Calculated properties

| compound | space group | functional | remark | energy of mixing from Pt3Se8 and Pt3S8 in the R-3 structure [meV/atom] |
|---|---|---|---|---|
| rhombohedral Pt3Se4S4 | R3, No. 146 | PBEsol | doubtful: the cell and its end members may not have kept one structure | 33.85 |